Computed values

DFT-r2SCAN run on Ba3SeO6 (No. 148) finished: minimum selenium–oxygen bond distance d_min = 1.82 Å, minimum barium–oxygen bond distance d_min = 2.52 Å
DFT-r2SCAN run on Hf3Ni3As4 (No. 220) finished: rigidity modulus = 75.2 GPa, Young's modulus E = 194 GPa, Poisson's ratio ν = 0.29, ρ_calc = 10.6 g/cm3, bulk modulus of elasticity = 156 GPa, universal anisotropy index A^U = 0.07